Simulation summary

formula	symmetry	system	theory	remark	isotropic hyperfine parameter a for ¹⁸³W [MHz]
hafnium zirconium oxide HfZrO4	Pc, no. 7	pair made of a native O interstitial and W replacing Hf, polar orthorhombic phase, Hf and Zr in alternate (001) planes, charge +1, spin 1/2, about C1 symmetry, nucleus: W with 7 O at 1.91 to 2.10 Å, part of the defect, 1.95 Å from the atom with the most spin	PBEsol on HSE06 geometries	transition-metal guests' couplings missed their lab check; this charge is never the stable one; the PAW potential made test molecules' isotropic parts too large; the isotropic part lacks core polarization	-26.8